SrTaNO₂ (#12) by PBEsol -> a 11.38 Å, cell length b 8.000 Å, cell parameter along the c axis 5.731 Å
SbGaSe2Te (Cm) by r2SCAN+D3(BJ) -> density of states N(E) averaged over approximately EF ± 0.2 eV 0.102 states/eV per atom
MgSnCTe, (112̄0) thin film, thickness: approx. 8 Å, indexing: ordered cell, substitution: Se for outermost Te by revPBE+D3(BJ) (remark: doubtful: the gap is so narrow that the bands may be crossed or inverted) -> calculated energy band gap 0.13 eV
ordered WTe₀.₂₅S₁.₇₅, free-standing 2D crystal by PET-OMat-S (machine-learned potential) -> enthalpy of mixing from the two-dimensional end members WTe₂ and WS₂ of the same structure type 5.414 meV atom⁻¹
In₂GaSe₃ (#1) by r2SCAN+D3(BJ) -> calculated smallest direct gap 1.006 eV
Ni, (111) film, about 12 Å thick, with Pd for the outermost Ni by PBE -> density of states N(E) averaged over approximately EF ± 0.2 eV 1.487 states/eV per atom, spin polarization P close to the Fermi level -72.71 %, largest atomic spin magnetic moment 0.726 Bohr magnetons
Cr4MoW3N8 (P-3m1) by PBEsol (remark: doubtful) -> V/N 8.9 Å^3/atom
Ga2PAs (C2/m), (001) surface, 13.4 Å film by PET-OMat-S+D3(BJ) (machine-learned potential) -> specific surface energy 1.00 J/m2